Calculated properties

rev-vdW-DF2 run on Nb(110) slab with a single Sb-for-Nb substitution at 4.6 Å depth finished: height of Sb above the clean surface's top atoms = -4.54 Å, displacement of Sb from the lattice site = 0.03 Å, distance from Sb to the nearest Nb = 2.91 Å, Bader charge of Sb = -0.85 e, largest displacement of a host atom = 0.11 Å
rev-vdW-DF2 run on Sb in place of one Al atom 4.1 Å below the Al/Co-terminated CoAl(110) surface finished: height of Sb above the clean surface's top atoms = -4.08 Å, displacement of Sb from the lattice site = 0.04 Å, distance from Sb to the nearest Co = 2.48 Å, distance from Sb to the nearest Al = 2.90 Å, Bader charge of Sb = 0.04 e, largest displacement of a host atom = 0.11 Å
rev-vdW-DF2 run on Sb-substituted Al3Ta(110) (Al-terminated, one Al → Sb, site depth 4.0 Å) finished: height of Sb above the clean surface's top atoms = -3.93 Å, displacement of Sb from the lattice site = 0.04 Å, distance from Sb to the nearest Ta = 2.72 Å, distance from Sb to the nearest Al = 2.93 Å, Bader charge of Sb = -0.94 e, largest displacement of a host atom = 0.10 Å